compound; functional; nearest-neighbour Mo_ads–Si_surf distance [Å]; shortest molybdenum-molybdenum bond from adsorbate to surface [Å]; nearest-neighbour N_ads–Si_surf distance [Å]; carbon–carbon bond length in the adsorbate [Å]; largest Mo-N bond length inside the adsorbate [Å]; largest C-N bond length inside the adsorbate [Å]
Mo((CH3)3CN)(N(CH3)2)2 adsorbed on Si-terminated tetragonal MoSi2(112); rev-vdW-DF2; 2.50; 3.30; 1.83; 1.54; 2.36; 1.48